DFT results

We ran PBE on CuPtSb (copper platinum antimonide) in F-43m, No. 216 and found that its elastic constant C44 is 9.90 GPa, its Poisson's ratio (Hill average) is 0.476, its longitudinal speed of sound in a polycrystal is 3.370 km/s, its transverse speed of sound in a polycrystal is 0.715 km/s and its elastic Debye temperature is 90.51 K.